Calculations on the selenium interstitial in Ga$_{5}$Gd$_{3}$O$_{12}$ garnet with r2SCAN yield a V(host + one Se atom) − V(host) of 28.3 Å^3 and a change in the cell's net magnetic moment due to a single selenium interstitial of 0.00 Bohr magnetons.